DFT results

| crystal | symmetry | functional | result |
|---|---|---|---|
| CaSiSeO6 | P312, no. 149 | PBEsol | wavenumber of the lowest-lying optical phonon at the Brillouin zone centre (negative if imaginary) 190.5 cm⁻¹; mean high-frequency relative permittivity 3.602; isotropically averaged refractive index n(λ → ∞) 1.898; n_e − n_o -0.196 |
| CrTl | Fd-3m, no. 227 | PBEsol | wavenumber of the lowest-lying optical phonon at the Brillouin zone centre (negative if imaginary) 69.59 cm⁻¹ |